DFT results

Bi2InO6Sc [R3, no. 146] was studied in r²SCAN, where its rms displacement along one axis at 298 K (Bi) equals 0.087 Å, its rms displacement along one axis at 298 K (Sc) equals 0.076 Å, its rms displacement along one axis at 298 K (In) equals 0.074 Å and its rms displacement along one axis at 298 K (O) equals 0.095 Å.
theta-aluminum oxide [C2/m, no. 12] was studied in r²SCAN, where its rms displacement along one axis at 298 K (Al) equals 0.057 Å and its rms displacement along one axis at 298 K (O) equals 0.064 Å.
Within r2SCAN+rVV10, Cs2Mn3Te4 [Ibam, no. 72] is found to have a rms displacement along one axis at 298 K (Cs) of 0.155 Å, a rms displacement along one axis at 298 K (Mn) of 0.129 Å and a rms displacement along one axis at 298 K (Te) of 0.129 Å.
Within r2SCAN+rVV10, PtTe2 (platinum ditelluride) [P-3m1, no. 164] is found to have a rms displacement along one axis at 298 K (Pt) of 0.081 Å and a rms displacement along one axis at 298 K (Te) of 0.087 Å.
Within r²SCAN, Al20Cr2La [Fd-3m, no. 227] is found to have a rms displacement along one axis at 298 K (La) of 0.070 Å, a rms displacement along one axis at 298 K (Cr) of 0.067 Å and a rms displacement along one axis at 298 K (Al) of 0.095 Å.
Rb6AuI3Br2 [C2/m] was studied in r2SCAN+rVV10, where its rms displacement along one axis at 298 K (Rb) equals 0.184 Å, its rms displacement along one axis at 298 K (Au) equals 0.199 Å, its rms displacement along one axis at 298 K (I) equals 0.185 Å and its rms displacement along one axis at 298 K (Br) equals 0.181 Å.
CdCl5CsTl2 [I4/mcm, no. 140] was studied in r2SCAN+rVV10, where its rms displacement along one axis at 298 K (Cs) equals 0.176 Å, its rms displacement along one axis at 298 K (Tl) equals 0.208 Å, its rms displacement along one axis at 298 K (Cd) equals 0.160 Å and its rms displacement along one axis at 298 K (Cl) equals 0.177 Å.
Within r²SCAN, Ga2SeSi [I-42d, no. 122] is found to have a rms displacement along one axis at 298 K (Ga) of 0.102 Å, a rms displacement along one axis at 298 K (Si) of 0.094 Å and a rms displacement along one axis at 298 K (Se) of 0.091 Å.
bytízite (Cu3SbSe3) was studied in r²SCAN, where its rms displacement along one axis at 298 K (Cu) equals 0.160 Å, its rms displacement along one axis at 298 K (Sb) equals 0.123 Å and its rms displacement along one axis at 298 K (Se) equals 0.114 Å.
Within r2SCAN+rVV10, 4H(a)-tantalum diselenide is found to have a rms displacement along one axis at 298 K (Ta) of 0.077 Å and a rms displacement along one axis at 298 K (Se) of 0.082 Å.
Within r²SCAN, half-Heusler BiLuNi is found to have a rms displacement along one axis at 298 K (Lu) of 0.074 Å, a rms displacement along one axis at 298 K (Ni) of 0.081 Å and a rms displacement along one axis at 298 K (Bi) of 0.071 Å.
Within r²SCAN, SrLaGaO4 [I4mm] is found to have a rms displacement along one axis at 298 K (Sr) of 0.074 Å, a rms displacement along one axis at 298 K (La) of 0.075 Å, a rms displacement along one axis at 298 K (Ga) of 0.065 Å and a rms displacement along one axis at 298 K (O) of 0.093 Å.
Within r²SCAN, Al(TeO3)F [P21/c] is found to have a rms displacement along one axis at 298 K (Al) of 0.068 Å, a rms displacement along one axis at 298 K (Te) of 0.065 Å, a rms displacement along one axis at 298 K (O) of 0.085 Å and a rms displacement along one axis at 298 K (F) of 0.081 Å.
Within r²SCAN, La2AgP2O [C2/m] is found to have a rms displacement along one axis at 298 K (La) of 0.082 Å, a rms displacement along one axis at 298 K (Ag) of 0.105 Å, a rms displacement along one axis at 298 K (P) of 0.095 Å and a rms displacement along one axis at 298 K (O) of 0.090 Å.
VS (vanadium monosulfide) [P6_3/mmc, no. 194] was studied in r²SCAN, where its rms displacement along one axis at 298 K (V) equals 0.075 Å and its rms displacement along one axis at 298 K (S) equals 0.071 Å.
Within r²SCAN, O5ReSm2 [P4/n, no. 85] is found to have a rms displacement along one axis at 298 K (Sm) of 0.066 Å, a rms displacement along one axis at 298 K (Re) of 0.058 Å and a rms displacement along one axis at 298 K (O) of 0.080 Å.